First-principles data

Compound & Symmetry & System & Theory & Remark & Highest zone-center phonon [cm-1] \\
\hline
Li$_{4}$CaCdSi$_{2}$ & R$\bar{3}$m, No. 166 & - & DFT (PBEsol) & without LO-TO splitting & 404 \\
CaF2-type CoSi$_{2}$ & - & (001)-plane biaxial strain: -4.5%, cell clamped out of plane & DFT-LDA & without LO-TO splitting & 429 \\
CsCl-type RhAl & - & 12 GPa & DFT (PBEsol) & without LO-TO splitting & 318 \\
In2GaAlSb4 & P-4m2 & - & PBE+D3 & without LO-TO splitting & 307 \\